DFT results

DFT-r2SCAN gives FeSeS (P21/c) a formation energy of -0.39 eV atom⁻¹. r2SCAN+rVV10 gives AlLiPo₂ (P-4m2) a calculated band gap Eg of 1.02 eV. DFT-r2SCAN gives CdInMg (P4mm) a ρ of 6.13 g/cm³, an energy relative to competing phases of 33 meV atom⁻¹, a cohesive energy of the solid of 1.78 eV atom⁻¹ and a total density of states (TDOS) at EF of 0.38 per eV per atom. PBEsol, at 300 K with vibrations predicts that ErIn₂PmTe₄ (R-3m) has an atomic volume at 300 K with phonon contributions (PBEsol) of 32.79 Å³/atom. DFT-r2SCAN predicts that PbSO3 (R3m) has a formation energy of -1.32 eV atom⁻¹. In the lab, PbSO3 (phase not stated) shows a formation enthalpy of -669.9 kJ/mol (298 K). DFT-r2SCAN predicts that N₂SeZr₂ (P6₃/mmc) has a large-polaron mass m_pol (holes) of 0.526 m_0, a Fröhlich electron–LO-phonon coupling constant α for the conduction band of 0.65, a large electron polaron binding energy of 39.6 meV, a hole Fröhlich coupling constant α of 0.67, a Fröhlich polaron binding energy for holes of 41.5 meV and an average energy of the polar LO modes of 61 meV. r2SCAN+rVV10 gives Y2O2(C4O4) (C2/m) a ρ of 3.39 g/cm³, an energy relative to competing phases of 395 meV atom⁻¹ and a cohesive energy of the solid of 6.61 eV atom⁻¹. r2SCAN+D4 gives RhTe3 (Pnnm) a charge-current spin polarization Pj (majority spin positive) of 0.0 %, a root-mean-square Fermi speed ⟨v_F²⟩^(1/2) of 3.64 10⁵ m/s, a minimum directional plasma frequency of 1.75 eV, a maximum plasma frequency of 3.44 eV, a resistivity–mean free path product of 30.0 10⁻¹⁶ Ω m² and a best-axis ρλ product of 18.3 10⁻¹⁶ Ω m².